First-principles data

Within PBE+D3(BJ), antifluorite Rb2S (space group No. 225) (at 1 GPa) is found to have a lowest zone-centre optic mode frequency (negative when imaginary) of 90.29 cm⁻¹, a mean high-frequency relative permittivity of 3.234, a long-wavelength index of refraction (isotropic average) of 1.798 and an extraordinary minus ordinary refractive index of 0.000. orthorhombic TaGa (space group No. 65) was studied in MACE-MPA-0 (machine-learned potential), where its lowest zone-centre optic mode frequency (negative when imaginary) equals 61.51 cm⁻¹. trigonal Au3CsO2 (space group No. 164) was studied in PBEsol+U (remark: doubtful: it relaxed to a cell whose proportions differ from the given one's by over 8%), where its lowest zone-centre optic mode frequency (negative when imaginary) equals 43.20 cm⁻¹. tetragonal SnGeO4 (space group No. 119) was studied in PBE+D3(BJ), where its lowest zone-centre optic mode frequency (negative when imaginary) equals 131.1 cm⁻¹. Within PET-OMat-S (machine-learned potential), rhombohedral AlNi2Co (space group No. 160) is found to have a lowest zone-centre optic mode frequency (negative when imaginary) of 103.7 cm⁻¹. Within RPBE, trigonal CdHfCs2Br6 (space group No. 164) is found to have a lowest zone-centre optic mode frequency (negative when imaginary) of -135.6 cm⁻¹. Within GGA-PBEsol, an ultrathin sheet of C (+4.8% uniaxial strain in its plane, at right angles to a shortest lattice vector, other dimensions held) is found to have a lowest zone-centre optic mode frequency (negative when imaginary) of 873.8 cm⁻¹. rhombohedral SbVC2 (space group No. 160) was studied in r²SCAN+rVV10, where its lowest zone-centre optic mode frequency (negative when imaginary) equals 103.2 cm⁻¹. rock-salt NbC (space group No. 225) (+1.6% biaxial strain in the (001) plane, other dimensions held) was studied in GGA-PBE, where its lowest zone-centre optic mode frequency (negative when imaginary) equals 466.4 cm⁻¹. monoclinic TaW3Si5 (space group No. 8) was studied in SevenNet-l3i5 (machine-learned potential), where its lowest zone-centre optic mode frequency (negative when imaginary) equals 63.08 cm⁻¹. Within Stillinger-Weber (force field), an ultrathin sheet of MoWSe4 (+3% biaxial strain in its plane) is found to have a lowest zone-centre optic mode frequency (negative when imaginary) of 120.1 cm⁻¹. Within GGA-PBEsol, rhombohedral SnGeSe2 (space group No. 166) (+3.6% uniaxial strain along [11-20], other dimensions held) is found to have a lowest zone-centre optic mode frequency (negative when imaginary) of -80.00 cm⁻¹. trigonal ZrSe2 (space group No. 164) was studied in DFT-LDA, where its lowest zone-centre optic mode frequency (negative when imaginary) equals 107.8 cm⁻¹. Within MACE-MPA-0+D3(BJ) (machine-learned potential), As2Te2S (space group R3m) is found to have a lowest zone-centre optic mode frequency (negative when imaginary) of 12.57 cm⁻¹. Within PET-OMat-S (machine-learned potential), hexagonal HfN (space group No. 194) is found to have a lowest zone-centre optic mode frequency (negative when imaginary) of 120.7 cm⁻¹. orthorhombic In5PAs2Sb2 (space group No. 44) was studied in SevenNet-l3i5 (machine-learned potential), where its lowest zone-centre optic mode frequency (negative when imaginary) equals 31.67 cm⁻¹. rhombohedral PbSi3 (space group No. 160) (on the lattice of SnSi3) was studied in SevenNet-0 (machine-learned potential), where its lowest zone-centre optic mode frequency (negative when imaginary) equals 46.14 cm⁻¹. Within rigid-ion Morse (force field), Sn2GeSiO8 (space group Cmmm) is found to have a lowest zone-centre optic mode frequency (negative when imaginary) of 54.22 cm⁻¹. Within MEAM (force field), Co2Pd (space group P-3m1) (-1% biaxial strain in the (0001) plane) is found to have a lowest zone-centre optic mode frequency (negative when imaginary) of 154.2 cm⁻¹. trigonal ZnCu3S4 (space group No. 156) was studied in MACE-MPA-0 (machine-learned potential), where its lowest zone-centre optic mode frequency (negative when imaginary) equals 48.64 cm⁻¹. Within MACE-MPA-0 (machine-learned potential), AgAuSn (space group I4mm) is found to have a lowest zone-centre optic mode frequency (negative when imaginary) of 65.00 cm⁻¹. β-TeO3 was studied in PBE+D3(BJ), where its lowest zone-centre optic mode frequency (negative when imaginary) equals 157.2 cm⁻¹. KMgBi (space group P4/nmm) was studied in GGA-PBEsol, where its lowest zone-centre optic mode frequency (negative when imaginary) equals 54.42 cm⁻¹. RePdAgIn (space group F-43m) was studied in revPBE, where its lowest zone-centre optic mode frequency (negative when imaginary) equals 99.91 cm⁻¹. Within GGA-PBEsol, rhombohedral Al5PAs4 (space group No. 160) is found to have a lowest zone-centre optic mode frequency (negative when imaginary) of 51.52 cm⁻¹, a mean high-frequency relative permittivity of 9.289 and a long-wavelength index of refraction (isotropic average) of 3.048. Within SevenNet-0 (machine-learned potential), hcp Al (space group No. 194) is found to have a lowest zone-centre optic mode frequency (negative when imaginary) of 123.1 cm⁻¹. Within r²SCAN, tetragonal Hg5S3Se2 (space group No. 119) is found to have a lowest zone-centre optic mode frequency (negative when imaginary) of 11.64 cm⁻¹. YSc3AlN5 (space group I4mm) was studied in GGA-PBEsol, where its lowest zone-centre optic mode frequency (negative when imaginary) equals -169.8 cm⁻¹. Within MACE-MPA-0 (machine-learned potential), rutile SnO2 (space group No. 136) (+3.6% shear strain between [001] and [100]) is found to have a lowest zone-centre optic mode frequency (negative when imaginary) of 111.7 cm⁻¹. Within GGA-PBEsol, anatase TiO2 (space group No. 141) (-2% uniaxial strain along [110]) is found to have a lowest zone-centre optic mode frequency (negative when imaginary) of 145.1 cm⁻¹. trigonal Si2GeSn (space group No. 156) (+1.5% biaxial strain in the (0001) plane) was studied in GFN1-xTB (tight binding), where its lowest zone-centre optic mode frequency (negative when imaginary) equals 39.29 cm⁻¹. Within MACE-MPA-0 (machine-learned potential), triclinic Pt2FeCuF12 (space group No. 2) is found to have a lowest zone-centre optic mode frequency (negative when imaginary) of 68.48 cm⁻¹.